Q: What does r2SCAN+rVV10 give for SiH3(NMe2) adsorbed on GaAs(100)-(2×2), ending in As-S pairs (associative (non-dissociative) adsorption at 0.78 nm⁻²)?
A: The deformation energy of the surface is 0.05 eV, the deformation energy of the adsorbate is 0.03 eV, the interaction energy of the deformed adsorbate and surface is -0.62 eV and the nonlocal dispersion term of the adsorption energy is -0.35 eV.